Computed values

compound, case, functional, "min. d(Hf–Cl), adsorbate Hf to surface Cl [Å]", "min. d(Cl–Al), adsorbate Cl to surface Al [Å]", largest change in hafnium-chlorine bond length on adsorption [Å]
"HfCl4 adsorbed on chlorinated α-Al2O3(0001), with 5.1 terminal Cl and 5.1 bridging OH per nm²", "coverage 0.73 per nm², intact", r²SCAN+rVV10, 2.59, 2.38, 0.258